## U2N2Te (space group I4/mmm, no. 139), (101) surface plane, 7.3 Å thick film
LDA results
surface energy: 1.5 J/m²

## AgCuIn2Bi2 (space group F222, no. 22), (110) surface plane, 7.2 Å thick film
HSEsol results
remark: doubtful: it includes the strain energy of another functional's geometry
surface energy: 0.5 J/m²

## Ni7Si3 (space group C2/m, no. 12), (100) surface plane, 11.9 Å thick film
PET-OMat-S (machine-learned potential) results
surface energy: 2.0 J/m²

## Sc5S2 (space group C2/c, no. 15), (001) surface plane, 6.2 Å thick film
PBEsol results
surface energy: 1.3 J/m²

## GdTiO3 (space group Pnma), (100) surface, 8.4 Å film
PBEsol results
remark: doubtful
surface energy: 1.3 J/m²

## ZrGe2O6 (space group P-31m, no. 162), (10-11) surface plane, 12.4 Å thick film
HSE06 results
surface energy: 1.1 J/m²

## 9R copper, (0001) surface plane, 12.4 Å thick film
HSE06 results
remark: doubtful: it includes the strain energy of another functional's geometry
surface energy: 1.3 J/m²
measured: Cu (Fm-3m): mean surface energy = 1.75 J/m² (in ultra high vacuum or helium)

## Co4Pt (space group I4/m, no. 87), (110) surface plane, 12.0 Å thick film
PET-OMat-S (machine-learned potential) results
surface energy: 2.5 J/m²

## BaAu2GaGe (space group P4/nmm, no. 129), (100) surface plane, 9.2 Å thick film
vdW-DF3-opt2 results
remark: doubtful: it includes the strain energy of another functional's geometry
surface energy: 0.9 J/m²

## Ti4Nb4Ir (space group I4/mmm, no. 139), (110) surface plane, 13.6 Å thick film
HSEsol results
remark: doubtful: it includes the strain energy of another functional's geometry
surface energy: 2.4 J/m²

## RbLiCl2 (space group P4/nmm), (100) surface, 7.1 Å film
PBEsol results
surface energy: 0.2 J/m²

## IrNiSi4 (space group R-3m), (11-20) surface, 5.9 Å film
r²SCAN results
surface energy: 1.5 J/m²

## Pd2AuGa2 (space group P4/mbm), (100) surface, 10.7 Å film
r²SCAN results
surface energy: 1.3 J/m²

## aluminum monoxycarbide (space group I-42d, no. 122), (110) surface plane, 6.2 Å thick film
rVV10 results
remark: doubtful: it includes the strain energy of another functional's geometry
surface energy: 1.9 J/m²

## Gd2S3-type yttria, (001) surface plane, 19.2 Å thick film
WC results
remark: doubtful: it includes the strain energy of another functional's geometry
surface energy: 2.0 J/m²
measured: Y2O3 (cubic, Ia-3): mean surface energy = 1.66 J/m² (surface enthalpy)

## Pd3Ag4 (space group Immm, no. 71), (100) surface plane, 4.2 Å thick film
r2SCAN+D3(BJ)-ATM results
surface energy: 1.6 J/m²

## Cd2SnGeAs4 (space group I-4, no. 82), (100) surface plane, 6.0 Å thick film
r²SCAN results
surface energy: 0.6 J/m²

## Sc3ZnAl3Si2 (space group P-62m), (10-10) surface, 5.8 Å film
r²SCAN results
surface energy: 1.4 J/m²

## SrPd2Al (space group R-3m, no. 166), (10-10) surface plane, 10.0 Å thick film
optB88-vdW results
remark: doubtful: it includes the strain energy of another functional's geometry
surface energy: 1.2 J/m²

## TiCo2NiSi2 (space group Pmn21, no. 31), (100) surface plane, 3.6 Å thick film
HSE06 results
remark: doubtful: it includes the strain energy of another functional's geometry
surface energy: 2.2 J/m²

## LaY2Ni4Zn2 (space group C2/m, no. 12), (010) surface plane, 8.2 Å thick film
vdW-DF3-opt1 results
remark: doubtful: it includes the strain energy of another functional's geometry
surface energy: 1.6 J/m²

## In2Ga3AsSb4 (space group Imm2, no. 44), (010) surface plane, 6.6 Å thick film
r2SCAN+D4 results
remark: doubtful: it includes the strain energy of another functional's geometry
surface energy: 0.7 J/m²

## BaMg2Si2 (space group I4/mmm, no. 139), (100) surface plane, 9.2 Å thick film
PBEsol results
surface energy: 0.9 J/m²

## BeZnTe2 (space group I-42d, no. 122), (110) surface plane, 4.1 Å thick film
HSE06 results
surface energy: 0.3 J/m²

## Cu3Al5 (space group C2/m, no. 12), (100) surface plane, 4.6 Å thick film
AM05 results
remark: doubtful: it includes the strain energy of another functional's geometry
surface energy: 1.5 J/m²

## RbLi2InCl6 (space group R-3, no. 148), (11-20) surface plane, 6.4 Å thick film
PET-OMAD-S+D3(BJ) (machine-learned potential) results
surface energy: 0.3 J/m²

## CaLa4Zn5 (space group P4/mmm, no. 123), (101) surface plane, 10.8 Å thick film
BLYP results
remark: doubtful: it includes the strain energy of another functional's geometry
surface energy: 0.9 J/m²

## BeZn4S5 (space group R3m, no. 160), (11-20) surface plane, 5.6 Å thick film
r2SCAN+D3(BJ)-ATM results
remark: doubtful: it includes the strain energy of another functional's geometry
surface energy: 0.7 J/m²

## SrLaAgSe3 (space group P21/m), (100) surface, 15.3 Å film
r2SCAN+SOC results
remark: doubtful: it includes the strain energy of another functional's geometry
surface energy: 0.7 J/m²

## YAg2Al2 (space group P4/nmm, no. 129), (110) surface plane, 8.5 Å thick film
HSE06 results
remark: doubtful: it includes the strain energy of another functional's geometry
surface energy: 1.2 J/m²

## HfZrAg (space group P4/mmm), (110) surface, 6.8 Å film
HSE06 results
remark: doubtful: it includes the strain energy of another functional's geometry
surface energy: 2.0 J/m²

## MnP-type palladium monogermanide (space group Pnma, no. 62), (110) surface plane, 6.1 Å thick film
r2SCAN+SOC results
remark: doubtful: it includes the strain energy of another functional's geometry
surface energy: 1.3 J/m²